DFT results

PdHf2Ge2 (No. 12) by r²SCAN -> Fermi-level DOS including spin-orbit effects 0.44 per eV per atom
ZnPt2Ta (No. 123) by r²SCAN -> Fermi-level DOS including spin-orbit effects 0.34 per eV per atom, cohesive energy per atom with spin-orbit coupling (SOC) 5.50 eV atom⁻¹